{"formula": "AlHCl2* → AlHCl* + Cl* on Al/Co-terminated CoAl(110)", "xc": "harmonic transition-state theory on r2SCAN+rVV10//rev-vdW-DF2", "remark": "the same calculation in rev-vdW-DF2 missed its lab check on barriers; the slab's lower magnetic state isn't used", "log10(kf/s⁻¹) at 200 °C": 12.0, "log10(kf/s⁻¹) at 300 °C": 12.1, "log10(kf/s⁻¹) at 400 °C": 12.2, "log10 kb (s⁻¹ per site, unit coverages) at 300 °C": 8.1, "log10 of the reactive sticking coefficient at 300 °C": 0.0}
{"formula": "wurtzite GaN", "case": "Mg_{Ga}-O_{N} associate, in its lowest form at each charge", "xc": "hybrid DFT (HSE06)", "remark": "not checked against measurements", "algebraically smallest eigenvalue of Pij, the elastic dipole tensor, in the 0 charge state (positive if the crystal expands) [eV]": 2.0, "intermediate eigenvalue of the elastic dipole tensor in charge state 0 (positive for lattice expansion) [eV]": 3.4, "maximum eigenvalue of the elastic dipole tensor Pij for q = 0 (positive = expansive) [eV]": 3.5}
{"formula": "product-side complex along the gas-phase abstraction path from TiBr4 + CH3 to TiBr3 + CH3Br", "case": "doublet", "xc": "ωB97X-D3(BJ)", "d(Ti–Br) for the bond broken by the reaction [Å]": 2.56, "Ti-Br MBO (bond broken on reaction)": 0.52, "C-Br internuclear distance for the bond formed in going from reactants to products [Å]": 1.94, "C–Br Mayer BO (bond made in the reaction)": 0.95}
{"formula": "isolated Ca⁰–Ag⁰ atom pair", "case": "lowest electronic state found, relative to the separate atoms", "xc": "scalar-relativistic CCSD(T)", "remark": "not checked against measurements", "interatomic potential at 2.2 Å [eV]": 0.146, "interatomic potential at 2.4 Å [eV]": -0.632}
{"formula": "greenockite (CdS)", "case": "point defect Ti_{Cd}", "xc": "hybrid DFT (HSE06)", "remark": "this method missed its lab check", "maximum stable charge state, q_max [e]": 2, "minimum stable charge q_min [e]": 0.00}
{"formula": "O vacancy with 2 H added, near the interface between amorphous SiO2 and the amorphous InGaZnO4 beneath it (model 2)", "case": "1.8 Å into the amorphous SiO2 from interface 2", "xc": "TASK", "remark": "one site in one model; a metastable level in HSE06; the same calculation in HSE06 missed its lab check", "Et − Ev (+1/0), a-InGaZnO4 [eV]": 0.60}
{"formula": "a-InGaZnO4 obtained at a quenching rate of 3 K ps⁻¹", "case": "O atom (bonded to 2 In, 1 Ga and 1 Zn; 2.87 Å from the defect) at an O vacancy holding two H (charge +2; as one H on metal and a hydroxyl; the missing O was bonded to 2 In and 1 Ga; nearest metals Ga at 1.9 Å, In at 2.0 Å, In at 2.3 Å, Ga at 3.3 Å and Zn at 3.6 Å)", "xc": "HSE06 on r2SCAN geometries", "remark": "such values missed their lab check; a learned potential made the glass", "nuclear quadrupole coupling constant C_Q of ¹⁷O [MHz]": 2.66}
{"formula": "amorphous In-Ga-Zn oxide (In:Ga:Zn = 1:1:4)", "case": "O atom (bonded to 3 In and 1 Zn at 1.92 to 2.21 Å), defect-free, quenched sample 2", "xc": "HSE06 on r2SCAN geometries", "remark": "such values missed their lab check; a learned potential made the glass", "nuclear quadrupole coupling constant C_Q of ¹⁷O [MHz]": 2.62}
{"formula": "Mo(NMe2)4 adsorbed on hydroxylated monoclinic HfO2(-111), with 2.3 terminal OH and 2.3 bridging OH per nm²", "case": "coverage 0.76 per nm², intact", "xc": "r2SCAN+rVV10", "remark": "not fully relaxed", "surface preparation energy (distortion to the adsorption geometry) [eV]": 1.41, "energy cost of distorting the adsorbate from its free geometry to its adsorbed geometry [eV]": 2.63, "interaction term of the adsorption energy, with adsorbate and surface in their deformed geometries [eV]": -5.94, "non-local van der Waals contribution to the adsorption energy [eV]": -1.16}
{"formula": "H_ad on Cp/Rh(111) with a Cp surface density of 1.3 nm⁻²", "case": "1.57 nm² cell", "xc": "optB88-vdW//rev-vdW-DF2", "remark": "the same calculation in rev-vdW-DF2 missed its lab check on clean surfaces; the clean surface's cell may differ in width", "ΔE_ads relative to the clean surface (positive = weaker adsorption) [eV]": 0.00}
{"formula": "Ag3Sn", "sg": "Pmmn", "case": "slip by [100] on (010), between atomic planes 2.40 Å apart, axes b < c < a", "xc": "RPBE on r2SCAN geometries", "remark": "not checked against measurements", "unstable SFE with out-of-plane relaxation only [mJ/m²]": 310}
{"formula": "aqueous [Au(C2H8N2)(H2O)2]³⁺", "case": "square planar, singlet, ligand bound by 2 amine N; ligand, in any protonation state: ethylenediamine", "xc": "B3LYP-D4/C-PCM with no outer waters", "highest vibrational wavenumber in the harmonic approximation [1/cm]": 3714}